| crystal | case | functional | remark | vertical level above valence band of orthorhombic Hf0.5Zr0.5O2 (charge +1 to 0) [eV] | Franck-Condon shift in the final state of the +1 → 0 charge transition [eV] | mass-weighted distortion ΔQ (+1/0) [amu^½ Å] |
|---|---|---|---|---|---|---|
| O vacancy close to the o-Hf0.5Zr0.5O2(100)/a-SiO2 heterointerface | layer: amorphous SiO2, distance from interface 2: 5.8 Å, bonded atoms: 2 Si | DFT-HSE06 | one site in one model; a metastable level; this method missed its lab check | 2.95 | 2.09 | 2.8 |